Computed values

| compound | system | theory | remark | result |
|---|---|---|---|---|
| bare monoclinic HfO2(-111) | O atom (bonded to H and O, and to Hf of the surface; donating an H bond to O) of intact adsorbed H2O2, coverage 0.76 per nm² | PBEsol ΔSCF on r²SCAN+rVV10 geometries | its lab check passed, but had no case like this; at best metastable, as a reacted form is lower; less sure, as electrons probably drifted into a level that the hole pulls down | E_B(O 1s) (adsorbate-free surface E_vac = 0, calibrated to one experimental line) 538.38 eV; ΔBE(O 1s) vs. the substrate peak 2.73 eV |
| bare anatase TiO2(101) | surface O atom (bonded to 3 Ti, and to Cl of the adsorbate; 0.5 Å below the adsorbate-free surface's top heavy atom) beside intact adsorbed ClF3, coverage 0.86 per nm² | HSE06 ΔSCF on r²SCAN+rVV10 geometries | its lab check passed, but had no case like this; at best metastable, as a reacted form is lower | E_B(O 1s) (adsorbate-free surface E_vac = 0, calibrated to one experimental line) 536.53 eV; ΔBE(O 1s) vs. the substrate peak 0.89 eV |
| distorted cubic TaN(100) without adsorbates | O atom (bonded to 2 Ta of the surface) of adsorbed atomic O, adsorbate coverage of 0.65 per nm² | RPBE ΔSCF on r²SCAN+rVV10 geometries | its lab check passed, but had no case like this; the thin slab distorts; the surface is metastable, as it has a lower form; a lower magnetic state wasn't used; the slab is probably too thin, so it may be 0.4 eV off; a bond of the surface opens | O 1s core-level binding energy relative to E_F (calibrated against one experimental peak) 530.42 eV |
| Ge(100)(2×1) with 0.5 ML OH and 0.5 ML H paired on each dimer, with OH confined to one side of the row | surface O atom (bonded to Ge, and to Mg of the adsorbate; level with the adsorbate-free surface's top heavy atom) beside the adsorbed product of the step O-H* + MgCp2 → O-Mg(C5H5)* + CpH, adsorbate coverage of 0.78 per nm² | r²SCAN ΔSCF on r²SCAN+rVV10 geometries | its lab check passed, but had no case like this; the product may have lower forms | E_B(O 1s) (adsorbate-free surface E_vac = 0, calibrated to one experimental line) 533.79 eV |
| bare β-Ga₂O₃ (010) surface | surface O atom (bonded to 2 Ga, and to Ti of the adsorbate; 0.1 Å above the adsorbate-free surface's top heavy atom) beside the adsorbed product of the step TiCl4 → TiCl3* + Cl*, adsorbate coverage of 0.73 per nm² | PBEsol ΔSCF on r²SCAN+rVV10 geometries | its lab check passed, but had no case like this; the surface is metastable, as it has a lower form; the product may have lower forms | E_B(O 1s) (adsorbate-free surface E_vac = 0, calibrated to one experimental line) 537.24 eV; ΔBE(O 1s) vs. the substrate peak 0.81 eV |
| Si(100)-(2×1), with one OH and one H on each dimer, and every OH on the same side of the row | surface O atom (bonded to H and Si, and to Al of the adsorbate; donating an H bond to O; level with the adsorbate-free surface's top heavy atom) beside intact adsorbed AlMeCl2, coverage 0.85 per nm² | HSE06 ΔSCF on r²SCAN+rVV10 geometries | its lab check passed, but had no case like this; the surface is metastable, as it has a lower form | E_B(O 1s) (adsorbate-free surface E_vac = 0, calibrated to one experimental line) 537.72 eV |
| hydroxylated wz-ZnO(0001) (5.6 μ-OH nm⁻²) | surface O atom (bonded to H and 2 Zn; accepting an H bond from O; 0.1 Å above the adsorbate-free surface's top heavy atom) beside intact adsorbed SiH2I2, adsorbate coverage of 0.92 per nm² | PBEsol ΔSCF on r²SCAN+rVV10 geometries | its lab check passed, but had no case like this; the slab has an unscreened polarization field; the slab's own field lowers the top's lines by roughly 0.2 eV against the substrate's; at best metastable, as a reacted form is lower; a bond of the surface opens | E_B(O 1s) (adsorbate-free surface E_vac = 0, calibrated to one experimental line) 534.81 eV; ΔBE(O 1s) vs. the substrate peak 1.29 eV |
| clean MgO(100) slab | O atom (bonded to C, and to Mg of the surface; one of 2 alike) of intact adsorbed CoCp(CO)2, adsorbate coverage of 0.71 per nm² | HSE06 ΔSCF on r²SCAN+rVV10 geometries | its lab check passed, but had no case like this; less sure, as electrons probably drifted into a level that the hole pulls down | E_B(O 1s) (adsorbate-free surface E_vac = 0, calibrated to one experimental line) 538.76 eV; ΔBE(O 1s) vs. the substrate peak 5.06 eV |
| clean In₀.₅Ga₀.₅As(110) slab | O atom (bonded to C, and to Ga of the surface) of intact adsorbed acetic acid, adsorbate coverage of 0.69 per nm² | PBEsol ΔSCF on r²SCAN+rVV10 geometries | its lab check passed, but had no case like this; the alloy is an ordered stand-in; less sure, as electrons probably drifted into a level that the hole pulls down | E_B(O 1s) (adsorbate-free surface E_vac = 0, calibrated to one experimental line) 537.67 eV |
| hydroxylated bixbyite In2O3(111), with 3.4 bridging OH per nm² | surface O atom (bonded to H and In, and to In of the adsorbate; accepting an H bond from O, donating an H bond to O; 0.9 Å above the adsorbate-free surface's top heavy atom) beside the adsorbed product of the step O-InMe2* + O3 → O-InMe(CH2-OOOH)* (earlier: InMe3 binds at O-H and loses Me as CH4), coverage 0.56 per nm² | r²SCAN ΔSCF on r²SCAN+rVV10 geometries | its lab check passed, but had no case like this; the product may have lower forms | E_B(O 1s) (adsorbate-free surface E_vac = 0, calibrated to one experimental line) 536.01 eV; ΔBE(O 1s) vs. the substrate peak 2.14 eV; O 1s CLS in the initial-state approximation, relative to the substrate peak 1.02 eV; final-state contribution to the O 1s core-level shift relative to the substrate peak 1.12 eV |
| adsorbate-free Al (111) facet | O atom (bonded to 3 Al of the surface) of reacted N2O (split into N2 (with no bond to the surface) and O (on Al)), adsorbate coverage of 0.91 per nm² | RPBE ΔSCF on r²SCAN+rVV10 geometries | its lab check passed, but had no case like this; other products may be lower | O 1s core-level binding energy relative to E_F (calibrated against one experimental peak) 530.84 eV |
| α-cristobalite SiO₂ (101) with silanol number α_OH = 4.9 nm⁻² (single silanols) | O atom (in Cl2HO3Si; bonded to H and O; accepting an H bond from O, donating an H bond to O) of the adsorbed product of the step O-SiHCl2* + O3 → O-SiCl2(OOOH)* (earlier: SiHCl3 binds at O-H and loses Cl as HCl), adsorbate coverage of 0.61 per nm² | PBEsol ΔSCF on r²SCAN+rVV10 geometries | its lab check passed, but had no case like this; the product may have lower forms; less sure, as electrons probably drifted into a level that the hole pulls down | E_B(O 1s) (adsorbate-free surface E_vac = 0, calibrated to one experimental line) 539.68 eV; ΔBE(O 1s) vs. the substrate peak 1.74 eV |
| Mo(110), with half a layer of O in threefold hollows (2×1) | O atom (in C4H9O; bonded to C, and to 2 Mo of the surface) of reacted Hf(OtBu)4 (split into C12H27HfO3 (on O) and C4H9O (on Mo)), coverage 0.55 per nm² | PBEsol ΔSCF on r²SCAN+rVV10 geometries | its lab check passed, but had no case like this; other products may be lower | O 1s core-level binding energy relative to E_F (calibrated against one experimental peak) 530.99 eV |
| OH-terminated m-ZrO₂(1̄11) (4.5 bridging OH nm⁻²) | surface O atom (bonded to 3 Zr, and to Ti of the adsorbate; 0.9 Å below the adsorbate-free surface's top heavy atom) beside intact adsorbed Ti(NMe2)4, adsorbate coverage of 0.75 per nm² | HSE06 ΔSCF on r²SCAN+rVV10 geometries | its lab check passed, but had no case like this; a bond of the surface opens | E_B(O 1s) (adsorbate-free surface E_vac = 0, calibrated to one experimental line) 534.18 eV; ΔBE(O 1s) vs. the substrate peak -0.46 eV |
| clean hexagonal La₂O₃(0001) | surface O atom (bonded to O and 4 La; 2.3 Å below the adsorbate-free surface's top heavy atom) beside reacted XeF2 (split into Xe (on La) and 2 × F (on La)), adsorbate coverage of 0.83 per nm² | HSE06 ΔSCF on r²SCAN+rVV10 geometries | its lab check passed, but had no case like this; other products may be lower; a little less sure, as it converged slowly | E_B(O 1s) (adsorbate-free surface E_vac = 0, calibrated to one experimental line) 536.17 eV |
| zinc-blende ZnS(110) at one H₂S per top Zn, of which 1/3 have split into SH and H | O atom (in HO2; bonded to H and O; donating an H bond to S) of reacted O3 (split into HO2 (with H from the slab, on S) and HOS (with SH from the slab, on Zn)), adsorbate coverage of 0.82 per nm² | PBEsol ΔSCF on r²SCAN+rVV10 geometries | its lab check passed, but had no case like this; the surface is metastable, as it has a lower form; other products may be lower; less sure, as electrons probably drifted into a level that the hole pulls down | E_B(O 1s) (adsorbate-free surface E_vac = 0, calibrated to one experimental line) 537.76 eV |
| hydroxylated alpha-phase Al₂O₃ (0001) with 15.3 × 10¹⁴ bridging OH groups per cm² | O atom (in C6H14O3V; bonded to V; accepting an H bond from O) of the adsorbed product of the step O-H* + VO(OiPr)3 → O-VO(OiPr)2* + iPrOH, adsorbate coverage of 0.73 per nm² | r²SCAN ΔSCF on r²SCAN+rVV10 geometries | its lab check passed, but had no case like this; the product may have lower forms; less sure, as electrons probably drifted into a level that the hole pulls down | E_B(O 1s) (adsorbate-free surface E_vac = 0, calibrated to one experimental line) 535.23 eV; ΔBE(O 1s) vs. the substrate peak 0.99 eV; final-state contribution to the O 1s core-level shift relative to the substrate peak -1.01 eV |
| adsorbate-free Cu (100) facet | O atom (in C5MoO5; bonded to C; one of 5 alike) of reacted Mo(CO)6 (split into C5MoO5 (on Cu) and CO (on Cu)), adsorbate coverage of 0.99 per nm² | RPBE ΔSCF on r²SCAN+rVV10 geometries | its lab check passed, but had no case like this; other products may be lower | O 1s core-level binding energy relative to E_F (calibrated against one experimental peak) 532.08 eV |
| a-InGaZnO₄ (6.9 OH/nm²) | surface O atom (bonded to Ga, and to W of the adsorbate; 0.2 Å below the adsorbate-free surface's top heavy atom; one of 2 alike) beside the adsorbed product of the step O-H* + O-WF5* → (O)2WF4* + HF (earlier: WF6 binds at O-H and loses F as HF), adsorbate coverage of 0.86 per nm² | r²SCAN ΔSCF on r²SCAN+rVV10 geometries | its lab check passed, but had no case like this; one small patch, and a learned potential made the glass; the surface is metastable, as it has a lower form; the product may have lower forms | E_B(O 1s) (adsorbate-free surface E_vac = 0, calibrated to one experimental line) 536.64 eV; ΔBE(O 1s) vs. the substrate peak 2.09 eV; O 1s CLS in the initial-state approximation, relative to the substrate peak 1.56 eV; final-state contribution to the O 1s core-level shift relative to the substrate peak 0.53 eV |
| TiN(001)/monoclinic ZrO₂(010)/TiN(001) capacitor | O atom (bonded to 2 Zr at 1.92 to 2.07 Å and 1 Ti at 2.07 Å; 3.3 Å from the defect's centre; 2.0 Å into the monoclinic ZrO2(010) from the electrode's outer plane) at Cl on O's site (2.3 Å into the monoclinic ZrO2(010) from the electrode's outer plane) in a stack | PBEsol ΔSCF on r²SCAN geometries | atoms' shifts narrowly missed their lab check; one small model of the interface; the stack has a lower, rebuilt form; includes a wider rearrangement of the stack; the stack's own moments are left out; the oxide's binding energies are probably too high | Fermi-level-referenced O 1s binding energy (calibrated with one measured line) 531.05 eV |
| bare β-Si₃N₄ (0001) surface | O atom (in C12H9Co2O6; bonded to C, and to Si of the surface; O-C 1.32 Å, O-surface Si 1.69 Å; one of 2 alike) of reacted dicobalt hexacarbonyl tert-butylacetylene (split into C12H9Co2O6 (on N and Si) and H (on N)), adsorbate coverage of 0.67 per nm² | PBEsol ΔSCF on r²SCAN+rVV10 geometries | its lab check passed, but had no case like this; the surface is metastable, as it has a lower form; other products may be lower | E_B(O 1s) (adsorbate-free surface E_vac = 0, calibrated to one experimental line) 537.91 eV |
| adsorbate-free Co (0001) facet | O atom (bonded to 2 O) of intact adsorbed O3, adsorbate coverage of 1.19 per nm² | r²SCAN ΔSCF on r²SCAN+rVV10 geometries | at best metastable, as a reacted form is lower | O 1s core-level binding energy relative to E_F (calibrated against one experimental peak) 532.59 eV |
| hydroxylated rutile SnO2(110), with 4.7 terminal OH and 4.7 bridging OH per nm² | O atom (in CHO2; bonded to C; accepting an H bond from O) of the adsorbed product of the step OH* + HCOOH → O2CH* + H2O, coverage 0.78 per nm² | HSE06 ΔSCF on r²SCAN+rVV10 geometries | its lab check passed, but had no case like this; the product may have lower forms | E_B(O 1s) (adsorbate-free surface E_vac = 0, calibrated to one experimental line) 537.28 eV; ΔBE(O 1s) vs. the substrate peak 1.24 eV |